Formula & Symmetry & System & Method & Result \\
\hline
Rb2K3Cl5 & C2/m & +2% biaxial strain in the (001) plane & PBEsol & distance from rubidium to the furthest atom in its first coordination sphere 3.394 Å; out-of-plane strain ε$_{⊥}$ for the (001) orientation -1.609 % \\
SnSrRb$_{2}$IBr$_{5}$ & Pmmm & at 1 gigapascals & PBEsol & distance from rubidium to the furthest atom in its first coordination sphere 4.272 Å; volumetric change -4.583 % \\